r2SCAN gives Pd8Sn3Pb [Pm, #6] (remark: doubtful: it includes the strain energy of another functional's geometry) a mixing energy relative to Pd2Sn and Pd2Pb in the Pnma structure of 5.557 meV/atom.
r2SCAN gives AuGaSe2 [P42/m, #84] a directionally averaged hole effective mass (harmonic mean) of 0.755 mₑ.
r2SCAN gives In4Hf2SnO12 [P1] an atomic volume of 12 Å³ per atom.
GAM predicts that Ga substituting for Si in Cu7Si [Fm-3m] (1 in 4) (remark: doubtful: it includes the strain energy of another functional's geometry) has a ΔE_sub of 0.3 eV.